Q: What does DFT (PBEsol) give for AgIn2PSe2 (#119) (+1% biaxial strain in the (001) plane)?
A: The lowest zone-centre optic mode frequency (negative when imaginary) is 31.63 cm-1.

Task: estimate the hybrid DFT (HSE06) result for nickel monosilicide (#59).
Answer: lowest zone-centre optic mode frequency (negative when imaginary) 188.1 cm-1

Q: What does DFT (r2SCAN) give for InAlS3 (#9)?
A: The lowest zone-centre optic mode frequency (negative when imaginary) is 59.52 cm-1.

Task: estimate the DFT (PBEsol) result for SnHfSi2O8 (#65).
Answer: lowest zone-centre optic mode frequency (negative when imaginary) 84.11 cm-1, orientationally averaged electronic relative permittivity εr,∞ 4.259, mean κ_lat (T = 300 K) 14.66 W m⁻¹ K⁻¹, average lattice thermal conductivity of the isotopically pure crystal at 300 K 14.87 W m⁻¹ K⁻¹ and polarization-averaged long-wavelength refractive index 2.064

Task: estimate the DFT (r2SCAN) result for Sr6Ca2N4Se (R3m) (+0.8% biaxial strain in the (0001) plane).
Answer: lowest zone-centre optic mode frequency (negative when imaginary) 60.60 cm-1

Task: estimate the DFT (r2SCAN) result for Mg2HgZn2Te5 (#160) (at 2 GPa).
Answer: lowest zone-centre optic mode frequency (negative when imaginary) 15.20 cm-1

Q: What does DFT (PBEsol) give for ZnCd2Al3Bi3Te3 (Cm)?
A: The lowest zone-centre optic mode frequency (negative when imaginary) is 31.36 cm-1.

Q: What does DFT (PBEsol) give for ScCo2Pb (#225)?
A: The lowest zone-centre optic mode frequency (negative when imaginary) is 168.1 cm-1.

Q: What does DFT (PBEsol) give for ordered Sn0.1Si0.9 (#44)?
A: The lowest zone-centre optic mode frequency (negative when imaginary) is 70.19 cm-1, the mean κ_lat (T = 300 K) is 33.27 W m⁻¹ K⁻¹ and the average lattice thermal conductivity of the isotopically pure crystal at 300 K is 35.25 W m⁻¹ K⁻¹.

Task: estimate the PET-MAD-S 1.6+D3(BJ) (machine-learned potential) result for Sb4S3SeTe2 (R3m).
Answer: lowest zone-centre optic mode frequency (negative when imaginary) 20.24 cm-1

Q: What does DFT-LDA give for Ba2ZrPtO6 (Fm-3m)?
A: The lowest zone-centre optic mode frequency (negative when imaginary) is 121.1 cm-1.

Q: What does vdW-DF-cx give for LiYPtPb (#216)?
A: The lowest zone-centre optic mode frequency (negative when imaginary) is 108.7 cm-1.

Q: What does MACE-MPA-0 (machine-learned potential) give for 15R-carborundum (+1.6% biaxial strain in the (11-20) plane)?
A: The lowest zone-centre optic mode frequency (negative when imaginary) is 154.7 cm-1.

Task: estimate the DFT (PBEsol) result for moncheite (platinum ditelluride) (+2.25% shear strain between [1-100] and [11-20]).
Answer: lowest zone-centre optic mode frequency (negative when imaginary) 100.6 cm-1

Task: estimate the DFT-LDA result for ScRuNiIn (#216).
Answer: lowest zone-centre optic mode frequency (negative when imaginary) 171.8 cm-1

Q: What does DFT (r2SCAN) give for ordered Ta1.5Nb2.5Au (#38) (at 8 GPa)?
A: The lowest zone-centre optic mode frequency (negative when imaginary) is 43.87 cm-1.